Relaxed structures from a DFT study of these cases:
- an N vacancy with added H near the interface of HfO2 on GaN(0001)
- an N vacancy near the interface of HfO2 on GaN(0001)

They can include metastable forms and reference structures, such as a clean host or a free molecule. Learned potentials proposed many of the starting structures, and made any amorphous part.

A periodic cell (Ga75H5Hf36N74O73, charge +1, net moment 1 μB), relaxed in r2SCAN:
263
Lattice="11.4785 0 0 -0.4415 11.47 0 0.3635 -0.1144 23.3649" pbc="T T T"
N 8.895 2.567 0.016
N 5.768 3.379 0.04
N 6.714 0.404 0.083
N 0.564 1.584 0.108
N 2.546 3.982 0.107
N 10.94 4.712 0.107
N 4.868 6.378 0.119
N 10.258 7.857 0.089
N 0.988 10.244 0.119
N 1.834 7.023 0.185
N 7.004 8.62 0.216
N 4.155 9.332 0.206
N 3.643 0.974 0.308
N 7.993 5.627 0.258
N 9.32 10.912 0.315
Ga 10.682 2.892 0.749
Ga 4.358 4.559 0.715
Ga 0.546 8.427 0.724
Ga 8.823 9.06 0.721
Ga 8.472 0.822 0.796
Ga 5.375 1.618 0.838
Ga 7.537 3.775 0.76
Ga 1.225 5.253 0.803
Ga 9.814 6.098 0.816
Ga 2.785 10.586 0.758
Ga 2.226 2.197 0.871
Ga 3.547 7.601 0.926
Ga 5.835 10.07 0.85
Ga 6.625 6.84 0.956
Ga -0.347 11.381 0.963
N 10.646 2.971 2.739
N 7.55 3.792 2.733
N 4.423 4.554 2.706
N 0.492 8.375 2.714
N 8.865 9.115 2.72
N 2.713 10.65 2.749
N 8.446 0.736 2.752
N 5.351 1.522 2.775
N 2.244 2.229 2.803
N 1.325 5.293 2.759
N 9.748 6.082 2.767
N 3.557 7.603 2.839
N 5.804 9.954 2.798
N 6.64 6.835 2.852
N -0.394 11.398 2.861
Ga 6.683 0.257 3.424
Ga 3.586 0.959 3.406
Ga 0.477 1.727 3.445
Ga 8.874 2.513 3.396
Ga 5.772 3.311 3.386
Ga 2.674 4.029 3.381
Ga 11.045 4.767 3.386
Ga 7.992 5.561 3.425
Ga 4.865 6.308 3.436
Ga 1.769 7.081 3.402
Ga 10.203 7.873 3.382
Ga 7.115 8.646 3.416
Ga 4.035 9.403 3.416
Ga 0.961 10.123 3.422
Ga 9.293 10.889 3.41
N 5.767 3.283 5.343
N 2.681 4.021 5.335
N 11.038 4.776 5.347
N 6.667 0.217 5.367
N 3.572 0.958 5.363
N 0.47 1.723 5.39
N 8.853 2.497 5.359
N 7.969 5.561 5.376
N 4.877 6.32 5.379
N 1.779 7.072 5.365
N 10.188 7.858 5.35
N 7.106 8.621 5.374
N 4.015 9.376 5.369
N 0.925 10.121 5.379
N 9.302 10.896 5.366
Ga 8.433 0.704 6.007
Ga 5.341 1.491 5.98
Ga 2.244 2.239 5.986
Ga 10.616 2.994 6.004
Ga 7.53 3.773 6.002
Ga 4.435 4.54 5.993
Ga 1.335 5.272 5.954
Ga 9.736 6.081 5.989
Ga 6.641 6.843 6.014
Ga 3.549 7.595 6
Ga 0.464 8.344 6.023
Ga 8.87 9.12 6.031
Ga 5.779 9.897 5.997
Ga 2.687 10.641 6.006
Ga 11.071 11.396 6.006
N 5.348 1.481 7.927
N 2.244 2.233 7.943
N 4.427 4.543 7.943
N 1.307 5.217 7.907
N 9.71 6.084 7.948
N 5.768 9.892 7.943
N 8.436 0.678 7.961
N 10.604 2.971 7.967
N 7.519 3.766 7.964
N 6.621 6.849 7.98
N 3.531 7.588 7.961
N 0.453 8.323 7.997
N 8.875 9.119 7.995
N 2.672 10.628 7.958
N 11.077 11.39 7.968
Ga 3.584 0.951 8.533
Ga 6.659 0.195 8.583
Ga 0.485 1.702 8.58
Ga 8.829 2.462 8.576
Ga 5.733 3.267 8.584
Ga 2.687 4.009 8.574
Ga 10.98 4.777 8.55
Ga 7.95 5.567 8.582
Ga 4.847 6.317 8.613
Ga 1.767 7.014 8.573
Ga 7.095 8.646 8.616
Ga 4.015 9.379 8.597
Ga 0.911 10.108 8.617
Ga 10.167 7.834 8.68
Ga 9.326 10.895 8.655
H 2.245 7.62 10.336
N 3.6 0.98 10.449
N 6.686 0.229 10.528
N 8.816 2.458 10.548
N 5.692 3.294 10.533
N 10.904 4.782 10.541
N 7.907 5.567 10.535
N 0.51 1.723 10.551
N 2.664 4.086 10.585
N 4.818 6.337 10.586
N 7.091 8.685 10.566
N 4.079 9.483 10.556
N 0.911 10.09 10.574
N 9.357 10.915 10.634
N 10.135 7.827 10.664
Ga 1.232 5.351 10.759
Ga 10.602 2.973 11.044
Ga 5.349 1.489 11.149
Ga 2.314 2.238 11.09
Ga 7.47 3.76 11.051
Ga 6.619 6.9 11.085
Ga 2.686 10.696 11.12
Ga 8.419 0.664 11.19
Ga 3.643 7.74 11.191
Ga 11.566 -0.051 11.3
Ga 9.608 6.064 11.35
Ga 5.796 9.982 11.269
Ga 4.429 4.556 11.35
Ga 0.331 8.418 11.376
Ga 8.826 9.146 11.355
O 1.046 6.659 12.015
O 2.532 2.076 12.921
O 10.567 2.833 12.911
O 7.473 3.662 12.92
O 6.428 6.969 12.924
H 8.819 9.219 12.911
O 2.633 10.895 12.933
O 5.419 1.331 12.957
O 8.332 0.633 13.127
O 3.445 7.78 13.074
O 5.724 9.975 13.136
O 0.39 0.137 13.155
O 4.661 4.472 13.217
O 9.031 6.116 13.162
O 0.559 8.824 13.187
Hf 0.76 2.077 13.939
Hf 8.818 2.493 13.916
Hf 1.576 7.169 13.903
Hf 3.947 0.905 14.105
Hf 6.803 5.296 14.055
Hf 5.194 8.14 14.182
Hf 1.226 10.333 14.401
O 0.045 6.029 14.629
O 1.573 3.745 14.675
Hf 6.974 11.053 14.665
O 5.166 6.276 14.866
O 6.896 8.978 14.98
O 8.853 4.183 15.05
Hf 9.58 6.211 15.081
Hf 4.017 4.544 15.195
O 1.83 1.026 15.285
O 2.59 6.06 15.33
O 3.043 10.66 15.31
O 10.447 1.885 15.35
O 5.691 0.358 15.541
O 1.49 8.376 15.537
O 7.829 1.747 15.598
O 4.128 2.413 15.616
O 6.041 4.12 15.701
O 7.621 6.415 15.733
O -0.137 10.228 15.85
O 8.589 10.679 15.918
O 4.282 8.482 16.113
Hf 0.838 4.853 16.18
O 9.78 7.927 16.307
Hf 10.689 0.211 16.665
Hf 6.087 2.172 16.736
Hf 7.826 8.707 16.705
O 10.169 5.173 16.81
Hf 9.405 3.156 16.895
Hf 4.286 10.432 16.876
O 2.632 4.147 16.995
Hf 2.942 7.235 17.011
Hf 2.534 2.001 17.099
O 4.546 5.661 17.148
Hf 0.059 8.656 17.212
O 6.324 10.111 17.153
O 11.599 3.361 17.303
Hf 6.655 5.485 17.431
O 0.831 6.532 17.403
O 7.543 3.526 17.585
O 0.906 1.018 17.734
O 3.571 0.433 17.855
O 9.809 1.489 18.043
O 6.731 7.494 17.999
O 2.057 8.924 17.953
O 4.438 2.739 18.218
O 10.603 10.233 18.186
O 6.182 0.855 18.317
O 8.519 5.972 18.646
O 8.243 9.463 18.695
Hf 3.734 4.626 18.786
Hf 10.489 5.788 18.756
O 4.496 9.845 18.878
O 3.094 6.652 18.999
Hf 11.553 2.289 19.137
O 10.779 7.75 19.111
O 5.79 4.89 19.232
Hf 6.467 10.517 19.178
O 2.022 3.143 19.275
O 10.181 3.859 19.42
Hf 4.433 1.047 19.7
Hf 7.872 7.564 19.796
Hf 2.925 8.931 19.771
Hf 9.714 10.458 19.953
O 11.461 0.579 20.306
O 8.444 0.155 20.416
O 6.485 8.935 20.523
O 2.515 10.706 20.515
O 5.638 2.458 20.707
O 5.842 0.028 20.778
O 3.857 4.657 20.947
O 10.009 5.976 20.949
O 1.48 7.945 20.932
O 1.273 5.247 20.953
O 9.123 8.684 20.967
O 2.903 1.583 21.139
Hf 6.126 4.382 21.146
O 4.086 7.852 21.066
O 11.591 2.878 21.219
O 7.976 3.481 21.186
O 6.883 6.418 21.199
O 11.223 9.865 21.243
Hf 10.947 7.823 21.301
Hf 7.209 1.338 21.518
Hf 2.057 3.407 21.451
Hf 9.986 4.014 21.548
Hf 2.7 6.439 21.527
Hf 1.469 -0.041 21.614
Hf 5.78 8.019 22.122
H 8.232 5.75 22.634
H 3.991 0.954 22.656
H 9.771 10.815 22.668

A periodic cell (Ga75H5Hf36N74O73, charge -2), relaxed in r2SCAN:
263
Lattice="11.4785 0 0 -0.4415 11.47 0 0.3635 -0.1144 23.3649" pbc="T T T"
N 6.713 0.381 0.09
N 8.936 2.557 0.06
N 5.786 3.306 0.075
N 2.57 3.935 0.093
N 10.971 4.694 0.144
N 4.903 6.33 0.085
N 1.831 6.992 0.11
N 10.243 7.848 0.098
N 0.994 10.215 0.113
N 0.554 1.534 0.176
N 6.992 8.602 0.213
N 4.165 9.308 0.21
N 8.004 5.602 0.267
N 9.32 10.885 0.334
N 3.665 0.927 0.362
Ga 4.379 4.517 0.697
Ga 0.552 8.395 0.699
Ga 8.806 9.041 0.733
Ga 8.474 0.802 0.785
Ga 10.723 2.866 0.794
Ga 7.545 3.747 0.773
Ga 1.263 5.225 0.774
Ga 9.829 6.082 0.819
Ga 2.791 10.546 0.77
Ga 5.387 1.571 0.887
Ga 2.238 2.157 0.866
Ga 6.62 6.825 0.938
Ga 3.559 7.558 0.862
Ga 5.833 10.042 0.852
Ga -0.344 11.334 0.989
N 7.568 3.775 2.747
N 4.444 4.532 2.696
N 1.349 5.271 2.737
N 0.506 8.348 2.697
N 8.872 9.092 2.731
N 8.457 0.716 2.753
N 5.369 1.495 2.814
N 2.26 2.205 2.804
N 10.665 2.951 2.764
N 9.762 6.066 2.769
N 6.651 6.816 2.843
N 3.571 7.573 2.792
N 5.815 9.93 2.806
N 2.722 10.616 2.762
N -0.383 11.362 2.885
Ga 6.702 0.227 3.442
Ga 3.596 0.93 3.411
Ga 8.89 2.491 3.407
Ga 5.788 3.295 3.397
Ga 2.695 4.007 3.374
Ga 11.066 4.754 3.382
Ga 8.006 5.55 3.43
Ga 4.874 6.291 3.43
Ga 1.791 7.059 3.387
Ga 10.22 7.854 3.39
Ga 7.121 8.621 3.426
Ga 4.045 9.364 3.416
Ga 0.975 10.087 3.438
Ga 9.3 10.868 3.422
Ga 0.496 1.701 3.451
N 5.791 3.273 5.349
N 2.708 4.003 5.318
N 11.052 4.763 5.33
N 1.799 7.054 5.337
N 6.687 0.192 5.38
N 3.592 0.938 5.357
N 0.488 1.707 5.386
N 8.876 2.479 5.364
N 7.988 5.557 5.378
N 4.886 6.317 5.373
N 10.215 7.845 5.355
N 7.122 8.604 5.381
N 4.031 9.347 5.372
N 0.947 10.099 5.388
N 9.315 10.879 5.372
Ga 1.354 5.258 5.948
Ga 8.451 0.691 6.024
Ga 5.359 1.474 5.979
Ga 2.265 2.223 5.979
Ga 10.643 2.988 6.016
Ga 7.56 3.767 6.004
Ga 4.455 4.537 5.999
Ga 9.764 6.066 6.008
Ga 6.649 6.829 6.031
Ga 3.542 7.573 6.04
Ga 8.889 9.101 6.043
Ga 5.79 9.871 6.021
Ga 2.712 10.625 6.017
Ga 11.09 11.382 6.008
Ga 0.5 8.314 6.053
N 1.327 5.192 7.849
N 5.373 1.471 7.915
N 2.267 2.212 7.916
N 4.46 4.552 7.937
N 8.452 0.675 7.971
N 10.637 2.968 7.969
N 7.566 3.771 7.951
N 9.75 6.076 7.959
N 6.632 6.845 7.989
N 3.507 7.577 7.994
N 0.51 8.305 8.003
N 8.895 9.109 7.997
N 5.782 9.871 7.964
N 2.71 10.638 7.957
N 11.093 11.392 7.955
Ga 3.607 0.965 8.548
Ga 5.778 3.264 8.549
Ga 2.692 4.005 8.541
Ga 6.672 0.182 8.596
Ga 0.518 1.7 8.592
Ga 8.868 2.464 8.586
Ga 11.055 4.779 8.59
Ga 7.981 5.579 8.597
Ga 4.016 9.354 8.63
Ga 0.94 10.111 8.6
Ga 4.842 6.345 8.655
Ga 10.227 7.842 8.686
Ga 7.121 8.631 8.651
Ga 9.351 10.886 8.656
Ga 1.756 6.912 8.755
N 6.694 0.213 10.536
N 3.639 1.036 10.468
N 5.78 3.292 10.47
N 2.716 4.046 10.474
N 7.946 5.611 10.541
N 0.945 10.208 10.524
N 0.55 1.741 10.562
N 8.863 2.463 10.552
N 11.009 4.788 10.556
N 4.76 6.428 10.624
N 10.295 7.878 10.632
N 7.141 8.676 10.6
N 4.054 9.47 10.576
N 9.379 10.92 10.62
Ga 1.393 5.47 10.923
Ga 7.532 3.796 11.041
Ga 2.347 2.296 11.119
Ga 10.657 3.005 11.051
Ga 4.455 4.578 11.15
Ga 6.599 6.908 11.143
Ga 2.71 10.754 11.095
Ga 8.439 0.659 11.168
Ga 5.392 1.518 11.161
Ga 11.584 -0.038 11.279
Ga 9.731 6.114 11.293
Ga 3.306 7.815 11.309
Ga 0.672 8.408 11.274
Ga 5.792 9.946 11.277
Ga 8.937 9.124 11.355
H 0.503 6.577 12.08
O 10.624 2.831 12.921
O 7.543 3.676 12.909
O 2.311 5.337 12.878
H 8.872 9.229 12.906
O 2.53 11.058 12.888
O 5.41 1.3 12.968
O 2.535 2.398 13.014
O 4.894 4.249 12.959
O 6.439 6.931 12.996
O 0.356 0.141 13.147
O 8.345 0.635 13.096
O 9.211 6.211 13.069
O 0.53 8.792 13.146
O 5.716 9.97 13.142
O 3.42 8.04 13.281
Hf 1.52 7.071 13.753
Hf 8.851 2.5 13.891
Hf 0.738 1.978 13.975
Hf 6.508 5.13 14.064
Hf 3.948 0.871 14.164
Hf 5.187 8.061 14.215
Hf 3.396 4.45 14.314
Hf 1.275 10.23 14.379
O 4.756 6.071 14.636
Hf 6.905 11.12 14.606
O 11.451 6.001 14.678
O 8.956 4.147 15.04
Hf 9.454 6.226 14.994
O 6.853 9.065 15.009
O 1.917 0.884 15.186
O 1.524 3.47 15.191
O 3.135 10.517 15.207
O 10.488 1.895 15.377
O 2.413 5.978 15.404
O 5.621 0.432 15.548
O 7.789 1.763 15.523
O 4.038 2.559 15.466
O 1.46 8.297 15.507
O 7.457 6.372 15.578
O 6.08 4.141 15.771
O -0.124 10.232 15.821
O 8.574 10.783 15.881
O 9.717 7.989 16.221
O 4.344 8.445 16.165
Hf 0.717 5.001 16.312
Hf 10.729 0.234 16.679
Hf 6.028 2.276 16.674
Hf 7.876 8.91 16.672
Hf 9.375 3.182 16.889
O 9.966 5.29 16.855
Hf 2.984 7.216 16.943
Hf 4.246 10.461 16.874
Hf 2.551 2.257 17.001
Hf 0.023 8.636 17.141
O 6.278 10.214 17.177
O 4.679 5.91 17.291
O 2.44 4.383 17.359
Hf 6.71 5.508 17.401
O 0.865 1.26 17.549
O 0.677 6.624 17.546
O 7.556 3.489 17.596
O 11.397 3.667 17.624
O 3.561 0.563 17.717
O 6.943 7.55 17.91
O 2.053 8.952 17.869
O 9.824 1.482 18.055
O 4.458 2.889 18.089
O 10.65 10.238 18.203
O 6.111 0.955 18.343
O 8.221 9.629 18.695
Hf 3.841 4.806 18.763
Hf 10.415 5.644 18.849
O 8.431 5.814 18.829
O 4.441 9.884 18.871
O 3.071 6.776 19.034
Hf 11.554 2.298 19.182
O 5.883 4.914 19.244
O 10.342 7.672 19.162
Hf 6.397 10.62 19.194
O 2.19 2.726 19.321
Hf 4.338 1.23 19.595
O 10.087 3.745 19.646
Hf 7.969 7.625 19.698
Hf 2.868 8.961 19.701
Hf 9.658 10.529 19.961
O 11.425 0.605 20.313
O 6.457 8.956 20.448
O 2.333 10.723 20.379
O 8.367 0.231 20.456
O 5.555 2.571 20.678
O 1.359 5.136 20.671
O 5.713 0.127 20.754
O 1.33 7.924 20.821
O 3.902 4.754 20.938
O 9.033 8.804 21.041
Hf 6.157 4.475 21.138
O 10.081 5.912 21.097
O 4.006 7.928 21.115
O 6.931 6.496 21.169
O 2.967 1.5 21.348
O 0.234 2.883 21.292
O 7.934 3.475 21.278
Hf 10.823 7.865 21.302
O 11.164 9.901 21.259
Hf 2.179 3.368 21.388
Hf 2.609 6.468 21.383
Hf 7.083 1.397 21.53
Hf 1.443 -0.029 21.629
Hf 10.002 3.943 21.665
Hf 5.796 8.028 22.038
H 8.266 5.725 22.64
H 4.002 0.908 22.707
H 9.789 10.759 22.688

A periodic cell (Ga75H5Hf36N74O73, charge -1, net moment 1 μB), relaxed in r2SCAN:
263
Lattice="11.4785 0 0 -0.4415 11.47 0 0.3635 -0.1144 23.3649" pbc="T T T"
N 6.718 0.397 0.083
N 8.945 2.577 0.068
N 5.784 3.337 0.076
N 2.57 3.951 0.1
N 10.978 4.707 0.144
N 4.901 6.35 0.097
N 1.836 7.006 0.121
N 10.249 7.857 0.097
N 0.998 10.23 0.11
N 0.564 1.557 0.177
N 6.999 8.615 0.208
N 4.168 9.323 0.21
N 8.011 5.616 0.267
N 9.328 10.902 0.33
N 3.669 0.948 0.364
Ga 4.377 4.538 0.707
Ga 0.557 8.409 0.699
Ga 8.814 9.056 0.728
Ga 8.482 0.821 0.781
Ga 10.731 2.886 0.804
Ga 7.548 3.764 0.775
Ga 1.265 5.241 0.785
Ga 9.836 6.092 0.824
Ga 5.84 10.056 0.845
Ga 2.797 10.566 0.767
Ga 5.393 1.594 0.878
Ga 2.244 2.176 0.879
Ga 6.628 6.838 0.938
Ga 3.561 7.577 0.871
Ga -0.337 11.356 0.988
N 7.576 3.792 2.749
N 4.447 4.549 2.708
N 1.357 5.291 2.749
N 0.514 8.366 2.701
N 8.883 9.109 2.729
N 8.468 0.736 2.751
N 5.378 1.514 2.808
N 2.268 2.228 2.817
N 10.676 2.974 2.776
N 9.775 6.081 2.777
N 6.662 6.832 2.845
N 3.579 7.593 2.802
N 5.825 9.949 2.801
N 2.729 10.638 2.761
N -0.374 11.384 2.885
Ga 6.712 0.247 3.433
Ga 3.606 0.951 3.409
Ga 8.901 2.51 3.407
Ga 5.796 3.312 3.395
Ga 2.698 4.03 3.39
Ga 11.081 4.774 3.4
Ga 8.018 5.565 3.429
Ga 4.885 6.308 3.428
Ga 1.798 7.078 3.393
Ga 10.229 7.871 3.391
Ga 7.131 8.639 3.418
Ga 4.056 9.387 3.409
Ga 0.982 10.107 3.434
Ga 9.309 10.886 3.417
Ga 0.505 1.72 3.458
N 5.803 3.289 5.35
N 2.709 4.031 5.344
N 1.813 7.078 5.35
N 6.701 0.214 5.375
N 3.601 0.962 5.358
N 0.498 1.728 5.396
N 8.893 2.5 5.369
N 11.08 4.787 5.358
N 8.007 5.571 5.38
N 4.904 6.331 5.374
N 10.226 7.861 5.363
N 7.135 8.622 5.374
N 4.045 9.373 5.367
N 0.955 10.12 5.39
N 9.325 10.899 5.371
Ga 8.463 0.711 6.02
Ga 5.37 1.49 5.975
Ga 2.275 2.244 5.985
Ga 10.657 3.01 6.026
Ga 7.572 3.783 6.001
Ga 4.468 4.55 5.997
Ga 1.372 5.295 5.987
Ga 9.778 6.081 6.014
Ga 6.67 6.846 6.018
Ga 3.567 7.596 6.018
Ga 0.51 8.337 6.049
Ga 8.898 9.121 6.035
Ga 5.807 9.893 6.007
Ga 2.721 10.648 6.006
Ga 11.098 11.403 6.007
N 5.382 1.481 7.914
N 2.277 2.241 7.927
N 4.475 4.557 7.938
N 1.362 5.267 7.925
N 2.715 10.657 7.949
N 8.466 0.696 7.971
N 10.659 3.003 7.989
N 7.579 3.782 7.952
N 9.769 6.085 7.972
N 6.661 6.856 7.979
N 3.556 7.601 7.975
N 0.519 8.327 8.013
N 8.904 9.127 7.992
N 5.803 9.89 7.954
N 11.101 11.414 7.958
Ga 3.616 0.982 8.545
Ga 5.794 3.267 8.544
Ga 6.687 0.199 8.59
Ga 0.53 1.72 8.598
Ga 8.884 2.482 8.586
Ga 2.711 4.026 8.558
Ga 11.082 4.808 8.621
Ga 7.997 5.584 8.594
Ga 4.882 6.344 8.62
Ga 7.131 8.644 8.641
Ga 4.037 9.386 8.6
Ga 0.947 10.138 8.592
Ga 1.821 7.01 8.737
Ga 10.222 7.856 8.67
Ga 9.358 10.903 8.652
N 6.696 0.206 10.533
N 3.642 1.02 10.467
N 5.793 3.276 10.468
N 2.735 4.043 10.493
N 7.958 5.602 10.542
N 4.042 9.448 10.548
N 0.94 10.199 10.522
N 0.558 1.747 10.571
N 8.874 2.469 10.556
N 11.047 4.809 10.601
N 4.808 6.394 10.587
N 10.249 7.873 10.623
N 7.131 8.677 10.592
N 9.379 10.924 10.619
Ga 7.538 3.789 11.048
Ga 2.359 2.276 11.132
Ga 10.661 3.005 11.066
Ga 4.489 4.554 11.147
Ga 1.411 5.356 11.113
Ga 6.625 6.905 11.144
Ga 2.71 10.732 11.095
Ga 8.438 0.661 11.172
Ga 5.394 1.505 11.162
Ga 3.391 7.724 11.168
Ga 0.549 8.433 11.243
Ga 11.58 -0.03 11.281
Ga 9.715 6.111 11.309
Ga 5.779 9.941 11.267
Ga 8.906 9.141 11.354
H 0.562 6.649 12.045
O 10.611 2.822 12.931
O 7.531 3.678 12.915
O 2.225 5.262 12.926
H 8.867 9.228 12.905
O 2.518 11.044 12.881
O 5.396 1.296 12.968
O 2.524 2.375 13.023
O 4.869 4.246 12.963
O 6.412 6.928 12.991
O 0.341 0.124 13.149
O 8.324 0.623 13.098
O 9.204 6.221 13.079
O 3.377 7.919 13.112
O 0.575 8.773 13.101
O 5.656 9.953 13.126
Hf 1.494 7.046 13.801
Hf 8.83 2.486 13.902
Hf 0.721 1.963 13.988
Hf 6.496 5.132 14.075
Hf 3.935 0.853 14.161
Hf 5.127 8.062 14.174
Hf 3.405 4.41 14.356
Hf 1.253 10.226 14.38
O 4.737 6.069 14.63
Hf 6.886 11.103 14.617
O 11.436 5.97 14.673
Hf 9.44 6.208 15.011
O 6.811 9.034 14.982
O 8.931 4.132 15.052
O 1.903 0.854 15.183
O 1.514 3.442 15.203
O 3.119 10.481 15.183
O 10.467 1.877 15.379
O 2.406 5.958 15.406
O 5.592 0.413 15.548
O 7.764 1.735 15.521
O 4.016 2.546 15.467
O 1.439 8.284 15.485
O 7.447 6.365 15.589
O 6.048 4.129 15.764
O -0.146 10.207 15.822
O 8.549 10.746 15.87
O 4.306 8.414 16.126
O 9.702 7.968 16.223
Hf 0.706 4.973 16.32
Hf 10.701 0.208 16.681
Hf 6.01 2.254 16.682
Hf 7.834 8.86 16.651
Hf 9.364 3.165 16.902
O 9.974 5.274 16.855
Hf 4.22 10.428 16.865
Hf 2.529 2.232 17.02
Hf 2.973 7.177 16.965
Hf 0.003 8.617 17.16
O 6.255 10.186 17.151
O 4.658 5.886 17.296
O 2.435 4.369 17.357
Hf 6.685 5.488 17.411
O 0.844 1.231 17.549
O 0.695 6.611 17.528
O 7.536 3.474 17.589
O 11.39 3.638 17.622
O 3.551 0.537 17.712
O 6.905 7.529 17.916
O 2.052 8.932 17.861
O 9.8 1.463 18.053
O 4.44 2.861 18.098
O 10.642 10.226 18.204
O 6.108 0.933 18.337
O 8.212 9.6 18.673
Hf 3.829 4.774 18.781
O 8.426 5.81 18.815
Hf 10.407 5.634 18.854
O 4.436 9.853 18.857
O 3.067 6.754 19.048
O 10.381 7.665 19.14
Hf 11.538 2.28 19.19
O 5.87 4.888 19.247
Hf 6.39 10.592 19.173
O 2.156 2.723 19.319
Hf 4.33 1.193 19.605
O 10.072 3.734 19.641
Hf 7.948 7.61 19.702
Hf 2.86 8.944 19.704
Hf 9.65 10.505 19.957
O 11.41 0.588 20.319
O 8.361 0.201 20.44
O 6.453 8.942 20.444
O 2.339 10.723 20.365
O 5.71 0.094 20.743
O 5.55 2.541 20.682
O 1.358 5.13 20.693
O 1.339 7.912 20.832
O 3.899 4.73 20.947
O 9.035 8.778 21.024
Hf 6.154 4.446 21.149
O 10.071 5.908 21.082
O 4.005 7.925 21.118
O 6.916 6.479 21.17
O 2.962 1.496 21.339
O 11.69 2.873 21.292
O 7.93 3.448 21.273
Hf 10.831 7.85 21.301
O 11.166 9.884 21.252
Hf 2.157 3.358 21.409
Hf 2.62 6.456 21.401
Hf 7.085 1.367 21.511
Hf 1.443 -0.042 21.623
Hf 9.992 3.936 21.668
Hf 5.791 8.025 22.045
H 8.273 5.742 22.641
H 3.996 0.933 22.709
H 9.798 10.781 22.684
